Calculated properties

[r2SCAN ΔSCF on r2SCAN+rVV10 geometries] bare Co(0001), surface Co atom (bonded to 9 Co, and to O of the adsorbate; level with the adsorbate-free surface's top heavy atom; one of 3 alike) beside the adsorbed product of the step MoOCl4 → MoOCl3* + Cl*, coverage 1.19 per nm² (remark: its lab check passed, but had no case like this; the product may have lower forms; about the mean of a spin-split line): core-level Co 2p3/2 binding-energy shift (relative to the substrate's own line) = -0.06 eV, initial-state part of the Co 2p3/2 shift (relative to the substrate's own line) = -0.07 eV, final-state (screening) part of the Co 2p3/2 shift (relative to the substrate's own line) = 0.01 eV
[PBEsol ΔSCF on r2SCAN+rVV10 geometries] adsorbate-free CoSi2(111) cut to expose an intact Si-Co-Si sandwich layer, surface Co atom (bonded to 7 Si, and to Mo of the adsorbate; 0.5 Å below the adsorbate-free surface's top heavy atom) beside intact adsorbed MoO2Cl2, adsorbate coverage of 0.91 per nm² (remark: its lab check passed, but had no case like this; partly dissociated, with a bond stretched by over 18%): core-level Co 2p3/2 binding-energy shift (relative to the substrate's own line) = -0.10 eV